DFT results

| crystal | system | method | remark | result |
|---|---|---|---|---|
| isolated slab with 2 metal-atom layers built from bulk P42/nmc ZrO2 in the (001) orientation | (a, b, c) = (3.6, 3.6, 5.2) Å for indexing, 2:1 F-for-O exchange on both faces, 2 O replaced per face per 26 Å² cell | r2SCAN+rVV10 | not checked against measurements; the film left that phase as it relaxed, and what it became depends on the search | average metal–fluorine bond distance for surface F bonded to 2 cations 2.11 Å; mean net Bader charge of surface F coordinated to 2 metal atoms -0.74 e; average metal–oxygen bond distance for surface O bonded to 3 cations 2.10 Å; mean net Bader charge of surface O coordinated to 3 metal atoms -1.31 e |
| unsupported (011) nanosheet comprising 6 cationic layers of orthorhombic Pca21-Hf0.5Zr0.5O2 | polar axis: c, ordering: alternate Hf/Zr planes, positive face: F⁻ added, negative face: O → F, count on each face: 1 per 37 Å² cell | r2SCAN+rVV10 | not checked against measurements | ⟨d_M–F⟩ for μ_2-F at the negative polar surface 2.20 Å; average Bader charge of 2-fold cation-coordinated fluorine at the negatively polarized surface -0.78 e; ⟨d_M–O⟩ for μ_2-O at the negative polar surface 2.02 Å; average Bader charge of 2-fold cation-coordinated oxygen at the negatively polarized surface -1.27 e; ⟨d_M–O⟩ for μ_3-O at the negative polar surface 2.12 Å; average Bader charge of 3-fold cation-coordinated oxygen at the negatively polarized surface -1.31 e |
| a free-standing (111) film of 5 cation layers cut from polar orthorhombic (Pca21) HfO2 | polar axis c, 1×2 cell, with 1 × (F⁻ added on the positive face and O replaced by F on the negative face) per 90 Å² cell | r2SCAN+rVV10 | not checked against measurements | ⟨d_M–F⟩ for μ_2-F at the negative polar surface 2.16 Å; average Bader charge of 2-fold cation-coordinated fluorine at the negatively polarized surface -0.78 e; ⟨d_M–O⟩ for μ_2-O at the negative polar surface 1.99 Å; average Bader charge of 2-fold cation-coordinated oxygen at the negatively polarized surface -1.26 e; ⟨d_M–O⟩ for μ_3-O at the negative polar surface 2.13 Å; average Bader charge of 3-fold cation-coordinated oxygen at the negatively polarized surface -1.33 e |
| freestanding (0001)-oriented film of wurtzite GaN (P63mc, 6 cation layers thick) | (2×2) surface cell of 35 Å², F⁻ added to the positive face and H⁺ to the negative face, 3 of each | r2SCAN+rVV10 | not checked against measurements | ⟨M–F⟩ bond length of 2-coordinated F at the positive polar (P⁺) termination 2.09 Å; mean QTAIM charge of F with 2 nearest-neighbour cations at the polarisation's positive face -0.77 e; ⟨M–N⟩ bond length of 4-coordinated N at the positive polar (P⁺) termination 1.95 Å; mean QTAIM charge of N with 4 nearest-neighbour cations at the polarisation's positive face -1.58 e |
| free-standing α-Al2O3(10-10) slab (corundum, R-3c) with 12 cation layers | (a, b, c) = (4.8, 4.8, 13.0) Å for indexing, 2:1 F-for-O exchange on both faces, 2 O replaced per face per 62 Å² cell | r2SCAN+rVV10 | not checked against measurements | average metal–fluorine bond distance for F bonded to 2 cations on the side with the lower vacuum level 1.85 Å; average Bader charge Q_B of fluorine with 2 neighbouring cations at the face where the vacuum level is lower -0.88 e; average metal–oxygen bond distance for O bonded to 2 cations on the side with the lower vacuum level 1.74 Å; average Bader charge Q_B of oxygen with 2 neighbouring cations at the face where the vacuum level is lower -1.62 e; average metal–oxygen bond distance for O bonded to 3 cations on the side with the lower vacuum level 1.83 Å; average Bader charge Q_B of oxygen with 3 neighbouring cations at the face where the vacuum level is lower -1.64 e |